{"compound": "clean Si(001)-2×1", "system": "band of the bend of SiH bonded to three Si (2 modes per cell) at the reacting site after the step SnH4(g) → SnH3* + H* (at the two atoms of one dimer (bare Si and bare Si)), 2.4 nm² cell", "method": "DFT (PBEsol)", "remark": "the product may have lower forms", "intensity-weighted band centre (harmonic) [1/cm]": 581}